compound & system & theory & remark & result \\
\hline
reaction Ru(dmpd)2* → Ru(dmpd)* + dmpd* on Ru(10-15) precovered with 5.9 CO per nm² & 1.69 nm² cell, dmpd: 2,4-dimethylpentadienyl & harmonic transition-state theory on optB88-vdW//rev-vdW-DF2 & the same calculation in rev-vdW-DF2 missed its lab check on clean surfaces' barriers; a lower path may have been missed; any barrier to entering the layer is left out; DFT didn't follow the whole path; may be too fast, as any rise to the separated fragments isn't counted & log10 of the reaction probability per collision from the gas (300 °C, if the layer doesn't block it) 0.0 \\
dissociation step RuCl2(CO)3(a) → RuCl2(CO)2(a) + CO(a) on the Al-terminated RuAl(100) slab with extra Al preadsorbed at an areal density of 14.9 nm⁻² & lateral cell area: 1.07 nm² & harmonic transition-state theory on optB88-vdW//rev-vdW-DF2 & the same calculation in rev-vdW-DF2 missed its lab check on clean surfaces' barriers; the layer is metastable; only an estimate, as no saddle converged; may be too fast, as any rise to the separated fragments isn't counted; further bonds break past the saddle & log10 of the reaction probability per collision from the gas (300 °C) 0.0 \\
the reaction SiH4* → SiH3* + H* on Si-terminated TaSi2(10-12) precovered with 9.2 Cl per nm² & 1.53 nm² cell & harmonic transition-state theory on rev-vdW-DF2 & this method missed its lab check on clean surfaces' barriers; the layer has a lower arrangement that the search missed; the surface itself rearranges; the layer rearranges into a higher form than its reference, and a lower one may exist; may include a further rebuilding of the surface; the layer is metastable & log10 of the reaction probability per collision from the gas (300 °C, if the layer doesn't block it) -10.2 \\
elementary step WOF4* → WF4* + O* on the Si termination of tetragonal WSi2(112) at 5.6 nm⁻² I precoverage & lateral cell area: 1.24 nm² & harmonic transition-state theory on optB88-vdW//rev-vdW-DF2 & the same calculation in rev-vdW-DF2 missed its lab check on clean surfaces' barriers; the layer has a lower arrangement that the search missed; the surface itself rearranges; the layer rearranges into a higher form than its reference, and a lower one may exist; may include a further rebuilding of the surface; DFT didn't follow the whole path; may be too fast, as any rise to the separated fragments isn't counted & log10 of the reaction probability per collision from the gas (300 °C, if the layer doesn't block it) -21.8 \\
reaction ScCp2Cl* → ScCp2* + Cl* on Al/Sc-terminated Al3Sc(111) precovered with 6.9 Cl per nm² & lateral cell area: 2.03 nm² & harmonic transition-state theory on r²SCAN+rVV10//rev-vdW-DF2 & the same calculation in rev-vdW-DF2 missed its lab check on clean surfaces' barriers; the barrier may be too high, as the path starts above the reactants' lowest state; any barrier to entering the layer is left out; may be too fast, as any rise to the separated fragments isn't counted & log10 of the reaction probability per collision from the gas (300 °C, if the layer doesn't block it) -2.8 \\
RuO4(ad) → RuO3(ad) + O(ad) on RuSi(110) (CsCl prototype, Ru/Si-terminated) with N(CH3)2 precoverage 4.1 nm⁻² & lateral cell area: 0.97 nm² & harmonic transition-state theory on RPBE//rev-vdW-DF2 & the surface itself rearranges; the layer rearranges into a higher form than its reference, and a lower one may exist; only an estimate, as no saddle converged; may be too fast, as any rise to the separated fragments isn't counted & log10 of the reaction probability per collision from the gas (300 °C, if the layer doesn't block it) -0.1 \\
H2O* → OH* + H* on Ir(111) precovered with 1.9 hfac nm⁻² & 1.61 nm² cell, hfac: hexafluoroacetylacetonate & harmonic transition-state theory on optB88-vdW//rev-vdW-DF2 & the same calculation in rev-vdW-DF2 missed its lab check on clean surfaces' barriers; the layer rearranges into a higher form than its reference, and a lower one may exist; any barrier to entering the layer is left out & log10 of the reaction probability per collision from the gas (300 °C, if the layer doesn't block it) -4.7 \\
the reaction SiH4* → SiH3* + H* on Mo(321) precovered with 10.8 F per nm² & 1.11 nm² cell & harmonic transition-state theory on rev-vdW-DF2 & this method missed its lab check on clean surfaces' barriers; the saddle has no imaginary mode on a rigid slab; the layer rearranges into a higher form than its reference, and a lower one may exist & log10 of the reaction probability per collision from the gas (300 °C, if the layer doesn't block it) 0.0 \\
reaction Rh(EtCp)(cod)* → Rh(cyclo[CCH2CH2CHCHCH2CH2CH])(EtCp)* + H* on Rh(211) precovered with 11.2 H per nm² & 1.78 nm² cell, cod: 1,5-cyclooctadiene & harmonic transition-state theory on rev-vdW-DF2 & this method missed its lab check on clean surfaces' barriers; the barrier may be too high, as the path starts above the reactants' lowest state; may be too fast, as any rise to the separated fragments isn't counted & log10 of the reaction probability per collision from the gas (300 °C, if the layer doesn't block it) 0.0 \\
Cl elimination from adsorbed SiCl4 to adsorbed SiCl3 on Si-terminated NiSi2(111) already carrying 8.7 Cl/nm² & lateral cell area: 1.15 nm² & harmonic transition-state theory on r²SCAN+rVV10//rev-vdW-DF2 & the same calculation in rev-vdW-DF2 missed its lab check on clean surfaces' barriers; the barrier may be too high, as the path starts above the reactants' lowest state; the surface itself rearranges; the layer rearranges into a higher form than its reference, and a lower one may exist; the barrier may be too low, as DFT didn't follow the whole path; may be too fast, as any rise to the separated fragments isn't counted & log10 of the reaction probability per collision from the gas (300 °C, if the layer doesn't block it) -29.4 \\
the reaction Pt(CH3)3(Cp)* → Pt(CH3)3* + (Cp)* on Si-terminated PtSi(011) (axes b < a < c) precovered with 3.8 CH3 per nm² & 1.58 nm² cell & harmonic transition-state theory on RPBE//rev-vdW-DF2 & the barrier may be too high, as the path starts above the reactants' lowest state; the saddle has no imaginary mode on a rigid slab; may be too fast, as any rise to the separated fragments isn't counted; further bonds break past the saddle & log10 of the reaction probability per collision from the gas (300 °C, if the layer doesn't block it) -21.6 \\
dissociation of Al(Me-amd)I2* into AlI2* and Me-amd* on NiAl(100) with Al termination & Me-amd: N,N'-dimethylacetamidinate & harmonic transition-state theory on RPBE//rev-vdW-DF2 & the surface itself rearranges; only an estimate, as no saddle converged; further bonds break past the saddle & log10 of the reaction probability per collision from the gas (300 °C) -5.8 \\
SiH3Cl* → SiH2Cl* + H* step on Si-terminated NbSi2(10-12) at a CH3 precoverage of 7.8 nm⁻² & lateral cell area: 1.53 nm² & harmonic transition-state theory on rev-vdW-DF2 & this method missed its lab check on clean surfaces' barriers; the surface itself rearranges; the layer rearranges into a higher form than its reference, and a lower one may exist; may include a further rebuilding of the surface; any barrier to entering the layer is left out & log10 of the reaction probability per collision from the gas (300 °C, if the layer doesn't block it) -1.6 \\
elementary step MoOCl4* → MoCl4* + O* on the Si termination of tetragonal MoSi2(112) at 7.3 nm⁻² H precoverage & lateral cell area: 1.24 nm² & harmonic transition-state theory on r²SCAN+rVV10//rev-vdW-DF2 & the same calculation in rev-vdW-DF2 missed its lab check on clean surfaces' barriers; the barrier may be too high, as the path starts above the reactants' lowest state; the surface itself rearranges; the layer rearranges into a higher form than its reference, and a lower one may exist; any barrier to entering the layer is left out; may be too fast, as any rise to the separated fragments isn't counted & log10 of the reaction probability per collision from the gas (300 °C, if the layer doesn't block it) 0.0 \\
Si3H8* → SiH3SiH2SiH2* + H* step on NiSi(111) with Ni/Si termination and a dmap precoverage of 1.9 nm⁻² & 1.54 nm² cell, dmap: 1-dimethylamino-2-propoxide & harmonic transition-state theory on optB88-vdW//rev-vdW-DF2 & the same calculation in rev-vdW-DF2 missed its lab check on clean surfaces' barriers; the layer has a lower arrangement that the search missed; getting through the layer probably has a higher barrier; no saddle, as the path falls straight to the products & log10 of the reaction probability per collision from the gas (300 °C, if the layer doesn't block it) -0.5 \\
reaction Si2H6* → SiH3SiH2* + H* on Si-terminated IrSi(011) (axes b < a < c) precovered with 4.4 PF3 per nm² & lateral cell area: 1.57 nm² & harmonic transition-state theory on r²SCAN+rVV10//rev-vdW-DF2 & the same calculation in rev-vdW-DF2 missed its lab check on clean surfaces' barriers; the saddle has no imaginary mode on a rigid slab; any barrier to entering the layer is left out & log10 of the reaction probability per collision from the gas (300 °C, if the layer doesn't block it) -2.1 \\
reaction Ni(CH2CHCH2)2* → Ni(CH2CHCH2)* + CH2CHCH2* on Ni-terminated δ-Ni2Si(100) (axes b < a < c) precovered with 2.9 N(CH3)2 per nm² & lateral cell area: 1.05 nm² & harmonic transition-state theory on RPBE//rev-vdW-DF2 & the layer rearranges into a higher form than its reference, and a lower one may exist; DFT didn't follow the whole path; may be too fast, as any rise to the separated fragments isn't counted & log10 of the reaction probability per collision from the gas (300 °C, if the layer doesn't block it) -15.6 \\
MoO2Br2* → MoO2Br* + Br* on I-precovered, Si-terminated Mo3Si(110) (5.9 I/nm²) & lateral cell area: 1.35 nm² & harmonic transition-state theory on RPBE//rev-vdW-DF2 & the barrier may be far too high, as the path may not begin at the reactant's lowest pose; the layer rearranges into a higher form than its reference, and a lower one may exist; only an estimate, as no saddle converged; may be too fast, as any rise to the separated fragments isn't counted & log10 of the reaction probability per collision from the gas (300 °C, if the layer doesn't block it) -25.9 \\
TaI5* → TaI4* + I* step on Al-terminated Al3Ta(110) at a C2H5 precoverage of 5.0 nm⁻² & lateral cell area: 1.4 nm² & harmonic transition-state theory on rev-vdW-DF2 & this method missed its lab check on clean surfaces' barriers; the layer rearranges into a higher form than its reference, and a lower one may exist; any barrier to entering the layer is left out; may be too fast, as any rise to the separated fragments isn't counted & log10 of the reaction probability per collision from the gas (300 °C, if the layer doesn't block it) -3.2 \\
reaction SiH3N(CH3)2* → N(CH3)2* + SiH3* on Si-terminated MnP-type RhSi(011) (axes b < a < c) precovered with 3.8 CH2CHCH2 per nm² & lateral cell area: 1.58 nm² & harmonic transition-state theory on optB88-vdW//rev-vdW-DF2 & the same calculation in rev-vdW-DF2 missed its lab check on clean surfaces' barriers; the layer has a lower arrangement that the search missed; the layer rearranges into a higher form than its reference, and a lower one may exist; any barrier to entering the layer is left out; only an estimate, as no saddle converged; may be too fast, as any rise to the separated fragments isn't counted & log10 of the reaction probability per collision from the gas (300 °C, if the layer doesn't block it) -1.6 \\